Calculations on ZrTiO4 (P-4m2) with r2SCAN yield a mean atomic volume of 10.6 Å³/atom.

With PBE, we obtain for HfSiC2 (R3m) (+1.5% uniaxial strain along [1-100]) an average lateral strain of -0.323 %.

Calculations on SiSn (Fmmm) (-1.2% biaxial strain in the (010) plane) with GFN1-xTB (tight binding) (remark: doubtful: it relaxed to a cell whose proportions differ from the given one's by over 8%; without LO-TO splitting) yield an ω_max(Γ) of 505 cm^-1.

With r2SCAN, we obtain for LuVS4 (I41/amd) (-1% uniaxial strain along [110]) an electron band mass of 0.60 m_e.